Computed values

With DFT-r2SCAN, we obtain for an O atom (bonded to 2 In and 1 Ga; 2.39 Å from the defect) at interstitial H (charge -1; as H on metal; nearest metals Ga at 1.8 Å, In at 1.8 Å, Zn at 2.5 Å, In at 2.8 Å and Ga at 2.8 Å) in non-crystalline In–Ga–Zn oxide with [In]:[Ga]:[Zn] = 4:2:3 (remark: such values missed their lab check; a learned potential made the glass; usually not the lowest form at this charge; the sign means little, as η is near 1) a ¹⁷O QCC (C_Q) of 5.14 MHz and a η (EFG) of 0.92.

Calculations on an O atom (bonded to 1 In, 1 Ga and 1 Zn; 2.79 Å from the defect) at an O vacancy (charge +2; the missing O was bonded to 1 In, 1 Ga and 2 Zn; nearest metals Zn at 2.1 Å, Zn at 2.2 Å, Ga at 2.2 Å, In at 2.3 Å and Ga at 2.9 Å) in a-InGaZnO4 model prepared by cooling at 3 K/ps with LAK on r2SCAN geometries (remark: such values missed their lab check; a learned potential made the glass) yield a ¹⁷O QCC (C_Q) of 5.60 MHz.

Calculations on an O atom (bonded to 1 Ga and 2 Zn; 2.66 Å from the defect) at interstitial H (charge -1; as H on metal; nearest metals Zn at 1.7 Å, Zn at 1.7 Å, Ga at 2.6 Å, Zn at 2.7 Å and Ga at 3.0 Å) in non-crystalline In–Ga–Zn oxide with [In]:[Ga]:[Zn] = 1:3:6 with LAK on r2SCAN geometries (remark: such values missed their lab check; a learned potential made the glass; usually not the lowest form at this charge) yield a ¹⁷O QCC (C_Q) of 4.63 MHz.

Calculations on an O atom (bonded to 3 In and 1 Ga; 2.64 Å from the defect) at an O vacancy holding two H (charge +2; as one H on metal and a hydroxyl; the missing O was bonded to 4 In; nearest metals In at 2.1 Å, In at 2.2 Å, In at 2.3 Å, In at 2.6 Å and In at 3.6 Å) in amorphous In-Ga-O with In:Ga = 2:1 with DFT-r2SCAN (remark: such values missed their lab check; a learned potential made the glass) yield a ¹⁷O QCC (C_Q) of 1.86 MHz and a η (EFG) of 0.54.

With LAK on r2SCAN geometries, we obtain for an O atom (bonded to 3 In; 3.35 Å from the defect) at an O vacancy holding one H (charge +1; as H on metal; the missing O was bonded to 4 In; nearest metals In at 2.2 Å, In at 2.2 Å, In at 2.4 Å, In at 2.6 Å and In at 3.6 Å) in In2O3 (amorphous) (remark: such values missed their lab check; a learned potential made the glass; includes a lasting rearrangement of the glass) a ¹⁷O QCC (C_Q) of 3.49 MHz.

With DFT-r2SCAN, we obtain for an O atom (bonded to 2 In and 2 Zn at 1.99 to 2.42 Å) in amorphous In-Zn-O with In:Zn = 1:1 (defect-free quenched configuration #2) (remark: such values missed their lab check; a learned potential made the glass) a ¹⁷O QCC (C_Q) of 2.73 MHz and a η (EFG) of 0.53.

Calculations on an O atom (bonded to 1 Ga and 3 Zn at 1.89 to 2.08 Å) in amorphous Ga-Zn-O with Ga:Zn = 1:1 (defect-free quenched configuration #1) with r2SCAN with semicore states (remark: such values missed their lab check; a learned potential made the glass; the sign means little, as η is near 1) yield a ¹⁷O QCC (C_Q) of -3.10 MHz.

Calculations on an O atom (bonded to 1 In and 4 Zn at 2.04 to 2.45 Å) in amorphous In-Zn-O with In:Zn = 1:3 (defect-free quenched configuration #2) with LAK on r2SCAN geometries (remark: such values missed their lab check; a learned potential made the glass) yield a ¹⁷O QCC (C_Q) of -2.84 MHz.